Simulation summary

With rev-vdW-DF2, we obtain for PtS6SnW [P3m1, no. 156] a lattice parameter a of 3.506 Å, a cell parameter along the c axis of 16.85 Å, a mass per unit volume of 6.388 g/cm³ and a mean nearest-neighbour (NN) spacing of 2.468 Å.
Calculations on ordered Mg0.5Cd0.5Te [I-42d, no. 122] with DFT-PBEsol yield a lattice parameter a of 6.457 Å, a cell parameter along the c axis of 12.95 Å, a mass per unit volume of 4.821 g/cm³, a mean nearest-neighbour (NN) spacing of 2.792 Å, a shortest center-to-vertex distance in the Te coordination polyhedron of 2.786 Å and a d_max from Te to its first coordination shell of 2.812 Å.